Calculated properties

Compound, Space group, Case, Functional, Remark, Result
Al, Fm-3m, Be_Al at the unstable stacking fault along the 1/6[11-2] slip path on (111), r2SCAN, -, distance from Be to its nearest atom (on the site nearest the fault plane) 2.693 Å; distance from Be to its nearest atom (far from the fault) 2.768 Å; relaxation volume (far from the fault) -6.4 Å³
interstitial Be in amorphous SiO2, -, "charge 0, mean over cells' lowest sites", r2SCAN, this method missed its lab check; a learned potential made the glass, distance from Be to its nearest atom 1.47 Å